First-principles data

LAK with a full core hole on r2SCAN geometries gives an O atom (neighbours Zn at 2.06 Å (which has 4 O), In at 2.08 Å (5 O), In at 2.16 Å (6 O), In at 2.41 Å (6 O)) in amorphous InGaZnO4 (a-InGaZnO4) (quenched structure 1, no defects, broadening of 1 eV, energy axis shifted so the ZnO peak matches experiment) (remark: not checked against measurements; a learned potential made the glass) a cross section at the 1st of 2 maxima in the O K-edge NEXAFS spectrum of 1.03 Mb and an O K-edge XAS intensity at the top of peak 2 of 2 (as a cross section) of 0.73 Mb.